DFT results

Rb2AgAsS4 (space group P-1), neutral Ag vacancy, 32-atom cell, from the pure elements / rev-vdW-DF2 (remark: doubtful: it includes the strain energy of another functional's geometry) / E_f: 1.1 eV
monoclinic ZrYSe3 (space group P2_1/m), (010) surface plane, 3.8 Å thick layer / r²SCAN / mean nearest-neighbor separation: 2.613 angstrom / distance between the top and bottom atomic planes of the slab: 3.428 angstrom / separation of the closest pair of atoms: 2.563 angstrom